We ran HSE06 on Cs2Fe2HfO3(PO4)2 [P321] and found that its magnetic moment is 0.00 μB per atom.
We ran r2SCAN on Y₃Ni₆N [C2/m] (remark: the magnetic order is undecided) and found that its magnetic moment is 0.14 μB per atom.
When Fe₆AlSn [P-6m2] is calculated with r2SCAN, the magnetic moment is 1.92 μB per atom.
When NaTlRhMo₂O₃(PO₄)₃ [P1] is calculated with r²SCAN+U, the magnetic moment is 0.00 μB per atom.
We ran r2SCAN on Ti₈MnPd₃In₄ [P4/mmm] and found that its magnetic moment is 0.00 μB per atom.
We ran r²SCAN+rVV10 on LaCo₂As₃ [P-1] and found that its magnetic moment is 0.09 μB per atom.
When TiNiGe [Pnma] is calculated with r2SCAN, the magnetic moment is 0.00 μB per atom.
We ran r2SCAN on TiMo₃B₈ [R3m] and found that its magnetic moment is 0.00 μB per atom.
When GeW₂O₆ [P4₂/mnm] is calculated with r2SCAN, the magnetic moment is 0.00 μB per atom.
We ran r2SCAN on NaRaP [Pnma] and found that its magnetic moment is 0.00 μB per atom.
We ran r2SCAN on NaCu2O2 [Pnma] and found that its magnetic moment is 0.00 μB per atom.
When CrNbWO₆ [P4₂nm] is calculated with r²SCAN+U, the magnetic moment is 0.00 μB per atom.
When Ag₂TiSnO₆ [C2] is calculated with r²SCAN+rVV10, the magnetic moment is 0.00 μB per atom.
We ran r2SCAN on Sr₂Mo₂O₅ [Cmmm] and found that its magnetic moment is 0.00 μB per atom.
We ran r²SCAN+U on CoF₃ [C2/c] and found that its magnetic moment is 0.00 μB per atom.
We ran r2SCAN on MnCuBi [P4/nmm] and found that its magnetic moment is 0.00 μB per atom.
When CaTh₂Sc [R-3m] is calculated with r2SCAN, the magnetic moment is 0.00 μB per atom.
When Mg₂Ti(CN₂)N₂ [P2/c] is calculated with r²SCAN+rVV10, the magnetic moment is 0.00 μB per atom.
When Ca₂SnS₄ [I-42m] is calculated with r²SCAN+rVV10, the magnetic moment is 0.00 μB per atom.
When Ag2S2O5 [P21/m] is calculated with r²SCAN+rVV10, the magnetic moment is 0.00 μB per atom.
When Ta₄Mo₂Fe₇ [R-3m] is calculated with r2SCAN, the magnetic moment is 0.00 μB per atom.
We ran r2SCAN on SrNbWO₆ [P4/nmm] and found that its magnetic moment is 0.00 μB per atom.
We ran r²SCAN+rVV10 on Mn₂Sc₂Se₅ [Cm] and found that its magnetic moment is 0.14 μB per atom.
We ran r²SCAN+rVV10 on SiAsS [P-1] and found that its magnetic moment is 0.00 μB per atom.
We ran r2SCAN on Ca₅VP₄ [Cm] and found that its magnetic moment is 0.00 μB per atom.
When Au₅Ge₃F [P1] is calculated with r2SCAN, the magnetic moment is 0.00 μB per atom.
We ran r²SCAN+rVV10 on Al2TeS5 [R-3m] and found that its magnetic moment is 0.00 μB per atom.
When LaMo₂O₆ [Pc] is calculated with r²SCAN+U, the magnetic moment is 0.00 μB per atom.
We ran r²SCAN+U on TiNb₂O₅ [P-1] and found that its magnetic moment is 0.00 μB per atom.
We ran r²SCAN+rVV10 on CsBaBi [Pnma] and found that its magnetic moment is 0.00 μB per atom.
When Y3Si [Pnma] is calculated with r2SCAN (remark: the magnetic order is undecided), the magnetic moment is 0.28 μB per atom.
When Sr2Ge2Si [P-1] is calculated with r2SCAN, the magnetic moment is 0.00 μB per atom.